Calculated properties

| formula | space group | functional | result | measured |
|---|---|---|---|---|
| cubic perovskite PbTiO₃ | - | r2SCAN+rVV10 | crystallographic density Dx 8.32 g cm⁻³; formation energy with respect to competing phases 18 meV/atom; cohesive energy Ec 5.88 eV per atom | PbTiO3 (P4mm): density = 7.9 g/cm³ (single crystal) |
| Al₂SnTe | I4̄2d, no. 122 | r2SCAN+rVV10 | crystallographic density Dx 4.15 g cm⁻³; formation energy with respect to competing phases 82 meV/atom; cohesive energy Ec 3.50 eV per atom | - |
| Pr₂Co₂Al | Immm, no. 71 | r2SCAN | crystallographic density Dx 6.75 g cm⁻³; formation energy with respect to competing phases 99 meV/atom; electronic DOS g(EF) 0.57 per eV per atom | - |
| alpha-BiBr | C2/m, no. 12 | r2SCAN+rVV10 | crystallographic density Dx 6.92 g cm⁻³; formation energy with respect to competing phases 13 meV/atom; cohesive energy Ec 2.54 eV per atom | - |